First-principles data

| formula | system | functional | remark | stiffness coefficient C11 [GPa] | stiffness coefficient C22 [GPa] | stiffness coefficient C33 [GPa] | stiffness coefficient C23 [GPa] | stiffness coefficient C13 [GPa] | stiffness coefficient C12 [GPa] |
|---|---|---|---|---|---|---|---|---|---|
| polar orthorhombic (Pca21) Hf0.5Zr0.5O2 with La on 6.25% of the cation sites and compensating vacancies on 1.56% of the O sites | (001) film at +2% biaxial strain, one quasi-random Hf15Zr15La2O63 cell, single domain, axis 1 the long one and 3 along the polarization as counted from fluorite | r2SCAN+rVV10 | not checked against measurements | 231 | 338 | 331 | 104 | 69 | 70 |